Formula & Symmetry & System & Method & Spin-up minus spin-down electron count in the atom's Voronoi cell [electrons] \\
\hline
monoclinic HfO2 & P21/c & C on O's site next to Ca on Hf's site, charge 0, spin 1, on the O site with 3 Hf at a mean 2.08 Å, about C1 symmetry, nucleus: Hf with 6 O at 2.02 to 2.28 Å and 1 C at 2.51 Å, 2.51 Å from the atom with the most spin & r2SCAN on HSE06 geometries & 0.077 \\